O dangling bond (backed by one Al and one H) with Cl in place of the O near the interface of amorphous Al2O3 on monolayer WSe2, 0.8 Å from interface 2 on the amorphous Al₂O₃ side by HSE06+D3(BJ) (remark: one site in one model; shallow levels aren't counted) => stable charge state q for all Fermi levels in the gap of the WSe₂ monolayer 0.00 e